DFT results

crystal & system & theory & remark & change in transition-state energy from the clean surface, with both energies relative to the gas [eV] \\
\hline
reaction Ru(Me-amd)2(CO)2* → Ru(Me-amd)(CO)2* + Me-amd* on Ru(10-15) precovered with 5.9 Al per nm² & 1.69 nm² cell, Me-amd: N,N'-dimethylacetamidinate & rev-vdW-DF2 & this method missed its lab check on clean surfaces' barriers; DFT didn't follow the whole path; it binds differently on the clean surface & 1.43 \\
the reaction H2O* → OH* + H* on Mo(321) precovered with 1.2 PhEt per nm² & 1.67 nm² cell, PhEt: ethylbenzene & rev-vdW-DF2 & this method missed its lab check on clean surfaces' barriers; the clean surface's cell may differ in width & 0.09 \\
the reaction (CH3)3CNH2* → CH3C(CH2)(CH3)NH2* + H* on Rh(111) precovered with 1.9 acac per nm² & 1.57 nm² cell, acac: acetylacetonate & RPBE//rev-vdW-DF2 & the clean surface's cell may differ in width & 0.49 \\